Task: estimate the harmonic transition-state theory on rev-vdW-DF2 result for the reaction CHCHCHCHC* → CHCHCH* + CHC* on Al/Ir-terminated IrAl(110) (remark: this method missed its lab check on barriers).
Answer: log10 of the forward rate constant in s⁻¹ (200 °C) 3.8, log10 of the forward rate constant in s⁻¹ (300 °C) 5.6, log10 of the forward rate constant in s⁻¹ (400 °C) 6.9 and log10 of the backward rate constant in s⁻¹ (300 °C, per site at unit coverages) 3.5

Q: What does ωB97X-D3(BJ) give for gaseous LaOCl⁺ (doublet, cation of: chlorooxolanthanum)?
A: The zero-point energy is 0.065 eV.

Task: estimate the PBEsol on rescaled r2SCAN geometries result for niobium monophosphide [I4₁md] (remark: not checked against measurements).
Answer: bulk ballistic conductance per area at 300 K (along [100]) 0.0645 ×10¹⁵ S/m²

Q: What does HSE give for wz-ZnO with a cation-site Mn concentration of 8.33% (stress-free, one quasi-random Zn44Mn4O48 cell) (remark: this method missed its lab check)?
A: The theoretical band gap (counting any defect levels) is 1.64 eV.

Q: What does r2SCAN-D4//ωB97X-D3(BJ) give for the gas-phase dissociation IrCp(C2Me2) → Ir(C2Me2) + Cp (C2Me2: 2-butyne) (remark: not checked against measurements)?
A: The bond dissociation energy at 0 K is 4.71 eV.

Q: What does GGA-PBEsol give for an interstitial carbon atom at the commensurate interface between tetragonal MoSi₂(110) and the N-terminated (0001) surface of WC-type TaN (one solute atom per 0.71 nm², matched at 4:9 surface cells, rotated by 0.1°, TaN strained by 2.8% and 2.5%) (remark: the same calculation in r2SCAN missed its lab check; an idealized interface, with no sites tried inside the TaN; the fracture surfaces are metastable)?
A: The Rice-Wang change in the work of separation per solute atom (negative if embrittling) (solute on the MoSi2 fracture surface) is -0.21 eV.

Q: What does r2SCAN+rVV10//rev-vdW-DF2 give for the reaction 15 Ni2Si(s) + Ni(Me-amd)2(g) → Ni31Si12(s) + Si3N4(s) + 7/2 C(s) + 9/2 CH4(g) (Me-amd: N,N'-dimethylacetamidinate) (remark: this method missed its lab check, putting depositions too far uphill)?
A: The electronic reaction energy is -9.16 eV, the reaction free energy with each gas at 1 bar (200 °C) is -11.00 eV, the reaction free energy with each gas at 1 bar (300 °C) is -11.30 eV and the reaction free energy with each gas at 1 bar (400 °C) is -11.60 eV.

Task: estimate the transition-state theory on r2SCAN+rVV10 result for the reaction O-[C3H9Si]* + HfCp2Me2 → O-Hf(C5H5)2Me* + [C3H9Si]Me (HfCp2Me2 = bis(cyclopentadienyl)dimethylhafnium) at a full inhibitor layer of (dimethylamino)trimethylsilane (bound by SiMe3(NMe2) + H* → SiC3H9* + C2H7N; 2.5 per nm²), less one molecule per cell, on amorphous HfO₂ film surface with an areal OH density of 6.7/nm² (1.19 nm² cell, gas at 10 Pa) (remark: not checked against measurements; a higher saddle may lie on the way; an unconfirmed saddle; one patch of a glass that a learned potential made; with estimated vibrations).
Answer: log10 of the net rate per site in s⁻¹, ignoring competing reactions (150 °C) -30.1, log10 of the net rate per site in s⁻¹, ignoring competing reactions (250 °C) -24.9 and log10 of the net rate per site in s⁻¹, ignoring competing reactions (350 °C) -21.3

Task: estimate the rev-vdW-DF2 result for the N-transfer step from adsorbed N₂O to the Co(0001) surface, N₂O* → NO* + N* (remark: not checked against measurements).
Answer: reaction energy (each species adsorbed separately) -1.77 eV

Task: estimate the HSE result for an O vacancy near the interface of Al2O3 on Al0.25Ga0.75N(0001) (4.8 Å into the amorphous Al2O3 from interface 1, the Ga face, (0001), of Al0.25Ga0.75N against Al2O3, at a site bonded to 3 Al) (remark: one site in one model; a nearby site is lower; a lower state of another sort isn't counted; not converged with the cell's size; a lower structure may be missing; this method missed its lab check).
Answer: transition level above valence band of Al0.25Ga0.75N (+2/+1) 2.38 eV, transition level below conduction band of Al0.25Ga0.75N (+2/+1) 1.34 eV, transition level above valence band of amorphous Al2O3 (+2/+1) 2.98 eV and transition level below conduction band of amorphous Al2O3 (+2/+1) 2.45 eV

Q: What does rev-vdW-DF2 give for CCHCHCCHC on I-precovered Rh(111) (3.0 I/nm²) (1.01 nm² cell) (remark: this method missed its lab check on clean surfaces)?
A: The formation energy (against CH4(g) and H2(g)) is 6.64 eV and the change in adsorption energy from the clean surface (positive if weaker) is 0.51 eV.

Q: What does r2SCAN+rVV10 give for an unsupported 5-cation-layer Hf₀.₅Zr₀.₅O₂ (111) slab cleaved from the monoclinic P21/c phase (Hf and Zr in alternate planes, 1×2 cell, bare) (remark: not checked against measurements)?
A: The surface energy (mean of both faces) is 1.64 J/m², the energy relative to the bulk monoclinic (P21/c) phase is 502.4 meV per cation and the magnitude of the difference between its faces' vacuum levels is 0.01 eV.

Task: estimate the ωB97M-V/C-PCM//B3LYP-D4 result for the aqueous cleavage of the Ga-As bond of Ga(OH)2(H2O)-AsH2 (a cluster model of GaAs) by OH⁻ (6 further explicit waters, etchant at 1 mol/L, hydrolysis) (remark: this method missed its lab check; no saddle was found, so a constrained structure stands in for it; includes the metal's uptake of water; the metal may hold too few waters).
Answer: Gibbs energy of the first transition state relative to the separated reactants (Ga-As breaks, 25 °C) 1.6 kJ/mol

Task: estimate the HSE result for N on O's site in amorphous InGaZnO4 (at an O site originally bonded to Ga at 1.82 Å, Zn at 2.01 Å, In at 2.11 Å, Fermi level at the conduction band minimum, against ½N2 and ½O2) (remark: a learned potential made the glass; not checked against measurements, and a related check on crystals missed; one site in one model).
Answer: formation energy (charge +1) 5.35 eV and formation energy (charge -1) 3.43 eV

Task: estimate the r2SCAN+rVV10 result for interstitial C in ZnTe [F-43m] (remark: this charge state isn't settled).
Answer: distance from the C atom to its nearest neighbour, Zn (charge 0) 1.95 Å

Task: estimate the optB88-vdW//r2SCAN+rVV10 result for pentakis(dimethylamido)tantalum adsorbed on a full inhibitor layer of acetic acid (bound by AcOH → C2H3O2* + ½ H2; 7.4 per nm²) on bare W(110) (1.48 nm² cell) (remark: not checked against measurements).
Answer: molecular adsorption energy (negative if bound) -0.84 eV

Q: What does RPBE ΔSCF on r2SCAN+rVV10 geometries give for a Cl atom (in Cl3Si; bonded to Si; one of 2 alike) of reacted Si2Cl6 (split into Cl2Si (on Ir), Cl3Si (on Ir) and Cl (on Ir)) on bare Ir(111) (coverage 0.98 per nm²) (remark: its lab check passed, but had no case like this; other products may be lower)?
A: The core-level Cl 2p3/2 binding energy (from the Fermi level, calibrated to one measured line) is 198.89 eV.

Q: What does scalar-relativistic r2SCAN give for an isolated S⁰–Tc⁰ atom pair (lowest electronic state found, positive if the Tc end is positive)?
A: The dipole moment (0.25 Å apart) is -0.07 D, the dipole moment (0.3 Å apart) is -0.91 D, the dipole moment (0.35 Å apart) is -0.44 D, the dipole moment (0.4 Å apart) is -0.51 D, the dipole moment (0.45 Å apart) is -0.62 D and the dipole moment (0.5 Å apart) is -0.44 D.

Q: What does r2SCAN+rVV10//rev-vdW-DF2 give for AlBr₃ adsorbed on an aluminum-terminated γ-TiAl(110) slab (remark: the same calculation in rev-vdW-DF2 missed its lab check; the slab's lower magnetic state isn't used)?
A: The adsorption energy (negative if bound) is -2.23 eV and the formation energy (against Al(s), HBr(g) and H2(g)) is -5.35 eV.

Q: What does r2SCAN+rVV10 give for W_3 on α-cristobalite SiO₂(101) with 4.9 F/nm² (lowest flat-lying form) (remark: the flat form isn't level)?
A: The shortest W-W distance within the cluster is 2.25 Å, the shortest distance to a surface F atom is 2.17 Å, the net Bader charge on the cluster is 0.85 e, the net Hirshfeld spin moment on the cluster is 0.0 μB and the adhesion energy against the free cluster frozen in this shape (positive if bound) is 1.54 eV.

Task: estimate the HSE06-D3(BJ)//r2SCAN+rVV10 result for the reaction Al* + 3 F* + 2 pyridine(g) → Al vacancy + AlF3(py)2(g) (py = pyridine) at a top Al atom (originally bonded to 3 O and 3 F) on fluorinated α-Al₂O₃(0001) with 15.3 F/nm² (1.37 nm² cell) (remark: not checked against measurements).
Answer: overall reaction energy per atom removed 1.87 eV

Task: estimate the transition-state theory on optB88-vdW//r2SCAN+rVV10 result for the reaction Ru(dmbd)(CO)3 → Ru(CO)3* + dmbd* (Ru(dmbd)(CO)3 = tricarbonyl(2,3-dimethylbutadiene)ruthenium) at a full inhibitor layer of 3-hexyne (bound by hexyne → C6H9* + ½ H2; 2.7 per nm²), less one molecule per cell, on clean Cu(111) surface (1.48 nm² cell, gas at 10 Pa) (remark: not checked against measurements; a by-product's leaving isn't counted; an unconfirmed saddle; the inhibitors move aside, over an unknown barrier; the product can fall back, so it assumes a further step that takes 1 s; with estimated vibrations).
Answer: log10 of the net rate per site in s⁻¹, ignoring competing reactions (150 °C) -9.4, log10 of the net rate per site in s⁻¹, ignoring competing reactions (250 °C) -8.3 and log10 of the net rate per site in s⁻¹, ignoring competing reactions (350 °C) -7.7

Q: What does rev-vdW-DF2//r2SCAN+rVV10 give for bis(ethylcyclopentadienyl)ruthenium adsorbed on a full inhibitor layer of (dimethylamino)trimethylsilane (bound by SiMe3(NMe2) + H* → SiC3H9* + C2H7N; 2.8 per nm²) on Cu₂O(100) model of the Cu native oxide, with 5.6 bridging OH sites per nm² (1.43 nm² cell) (remark: not checked against measurements)?
A: The molecular adsorption energy (negative if bound) is -0.63 eV.

Task: estimate the r2SCAN+rVV10 result for a surface Ru atom (bonded to H and 9 Ru; level with the adsorbate-free surface's top heavy atom; one of 4 alike) beside reacted SiH3 (split into SiH (on Ru) and 2 × H (on Ru)) on bare Ru(0001) (coverage 0.99 per nm²) (remark: other products may be lower).
Answer: bond length Ru-H 1.88 Å, shortest bond length Ru-Ru 2.58 Å and longest bond length Ru-Ru 2.75 Å

Q: What does RPBE//rev-vdW-DF2 give for adsorbed SiCH₃ on the Si-terminated (111) surface of CoSi₂ at a preadsorbed Si coverage of 16.1 atoms nm⁻² (1.12 nm² cell) (remark: the same calculation in rev-vdW-DF2 missed its lab check on clean surfaces)?
A: The formation energy (against CH4(g), SiH4(g) and H2(g)) is 0.59 eV and the change in adsorption energy from the clean surface (positive if weaker) is 0.82 eV.

Q: What does r²SCAN give for an O atom (bonded to 1 Ga and 2 Zn; 2.30 Å from the defect) at an O vacancy (charge +2; the missing O was bonded to 1 In and 3 Zn; nearest metals In at 1.6 Å, Zn at 2.5 Å, Zn at 2.5 Å, Zn at 2.7 Å and Ga at 3.0 Å) in amorphous mixed oxide of indium, gallium and zinc in the atomic proportions 1:1:4 (remark: not checked against measurements; a learned potential made the glass; without the cell's charged background, about 0.2 eV higher per unit of positive charge; with the core hole its sign may differ)?
A: The initial-state O 1s binding-energy shift (relative to its element's mean in the defect-free film) is -0.08 eV and the initial-state O 1s binding-energy shift (relative to the same atom without the defect) is 0.39 eV.

Q: What does PBE0-D3(BJ)//ωB97X-D3(BJ) give for the gas-phase dissociation AsCl2(NHMe) → AsCl(NHMe) + Cl (remark: not checked against measurements)?
A: The bond dissociation energy at 0 K is 3.33 eV.

Task: estimate the r²SCAN result for V_O defect in the interface region of a-HfO₂ on a-InGaZnO₄ (0.1 Å into the amorphous InGaZnO4 from interface 2, total charge +2, reaction: H in the O vacancy + H on a nearby anion → the vacancy + H2) (remark: one path at one site in one model; not checked against measurements).
Answer: reverse barrier 0.14 eV

Q: What does rev-vdW-DF2 with spin-orbit coupling give for a 5-layer stack of BN in Ab Bc Ab Ba Ab stacking (sites lettered from the bottom, anions in capitals) (remark: not checked against measurements)?
A: The mean electrostatic potential at layer 2's atoms minus layer 1's (from the bottom) is 157.2 mV, the mean electrostatic potential at layer 3's atoms minus layer 2's (from the bottom) is -130.9 mV, the mean electrostatic potential at layer 4's atoms minus layer 3's (from the bottom) is -3.7 mV and the mean electrostatic potential at layer 5's atoms minus layer 4's (from the bottom) is -28.6 mV.

Q: What does RPBE//rev-vdW-DF2 give for CH₃CH(CH₃)NHCCH* dissociation to CH₃CH(CH₃)NCCH* + H* on the CoSi(100) surface exposing both Co and Si (remark: not checked against measurements)?
A: The reaction energy (each species adsorbed separately) is 0.42 eV.

Q: What does r²SCAN give for wz-BeO with a cation-site Zn concentration of 16.7% (stress-free, one quasi-random Be40Zn8O48 cell) (remark: not checked against measurements)?
A: The electromechanical coupling kt² is 0.6 %.

Task: estimate the CCSD(T)//ωB97X-D3(BJ) result for TaO⁻ formation by electron attachment to gas-phase TaO₂ with loss of a neutral oxygen atom (remark: not checked against measurements).
Answer: thermochemical threshold energy at 0 K 5.79 eV